DFT results

ordered Sn0.75Si0.25O2 in No. 65 | DFT (PBEsol) (remark: without LO-TO splitting) | highest optical phonon frequency at Γ: 781 1/cm
CdZn3Se3Te in P3m1 | r2SCAN meta-GGA | average electron effective mass: 0.10 m_e
intermetallic TiTaRu4Al2 in No. 123 | LAK | mean density of states in a window of roughly ±0.2 eV centred on EF: 0.596 states/eV per atom
ZnAsS in Pmn21 | SevenNet-l3i5 (machine-learned potential) | wavenumber of the lowest-lying optical phonon at the Brillouin zone centre (negative if imaginary): 34.65 1/cm
intermetallic K2CuBi in No. 63 | DFT (PBEsol) | average electron effective mass: 0.19 m_e
F2SeSr2 in No. 139 | MS-PBEl | formation enthalpy: -3.1 eV atom⁻¹
intermetallic HfPt2Ga in No. 194 | DFT (PBEsol) | wavenumber of the lowest-lying optical phonon at the Brillouin zone centre (negative if imaginary): 62.84 1/cm
AgCuIn in I4mm, -3% biaxial strain in the (100) plane | PET-MAD-S 1.6 (machine-learned potential) (remark: without LO-TO splitting) | highest optical phonon frequency at Γ: 170 1/cm
SSb4SeTe4 in No. 10 | r²SCAN+rVV10 | wavenumber of the lowest-lying optical phonon at the Brillouin zone centre (negative if imaginary): 42.07 1/cm
intermetallic Ir2Ag5 in No. 12 | DFT-LDA | mean density of states in a window of roughly ±0.2 eV centred on EF: 0.839 states/eV per atom
cesium thallium indium oxide Cs3Tl2InO6 in No. 12 | r2SCAN meta-GGA | average electron effective mass: 0.32 m_e
YNiZn4 in R3m | SevenNet-l3i5 (machine-learned potential) | wavenumber of the lowest-lying optical phonon at the Brillouin zone centre (negative if imaginary): 53.61 1/cm
intermetallic Sc4Ir2Au in No. 166 | BEEF-vdW | theoretical band gap Eg: 0.0 eV
AuPSSe in No. 1 | rVV10 | volume: 24 Å3/atom
intermetallic CoNiAl2 in No. 123 | PBEsol+SOC | mean density of states in a window of roughly ±0.2 eV centred on EF: 0.569 states/eV per atom
intermetallic MoCu2Al in No. 194 | HSE06 hybrid DFT | mean density of states in a window of roughly ±0.2 eV centred on EF: 0.316 states/eV per atom | spin polarization near the Fermi level: 13.18 % | maximum site-projected spin moment: 1.436 μ_B